Simulation summary

Calculations on a Pt atom (in C2H6Pt; bonded to 2 C, and to 2 Si and 2 Ni of the surface) of reacted Pt(MeCp)Me3 (split into C2H6Pt (on Ni and Si), C6H7 (on Ni and Si) and CH3 (on Si)) on bare NiSi (010) substrate (Pnma axes, b < a, c) (adsorbed at an areal density of 0.89/nm²) with RPBE ΔSCF on r²SCAN+rVV10 geometries (remark: not checked against measurements; the thin slab distorts; the surface is metastable, as it has a lower form; other products may be lower; less sure for a transition metal in a compound) yield a core-level Pt 4f7/2 binding-energy shift (relative to Pt bonded to 8 C in gaseous Pt(MeCp)Me3, after adding the adsorbate-free surface's work function) of -2.14 eV.

Calculations on a Pt atom (bonded to 8 C) of intact adsorbed Pt(MeCp)Me3 on pristine monoclinic HfO<sub>2</sub>(-111) (adsorbed at an areal density of 0.76/nm²) with HSE06 ΔSCF on r²SCAN+rVV10 geometries (remark: not checked against measurements; less sure for a transition metal in a compound) yield a core-level Pt 4f7/2 binding-energy shift (relative to Pt bonded to 8 C in gaseous Pt(MeCp)Me3) of 0.08 eV.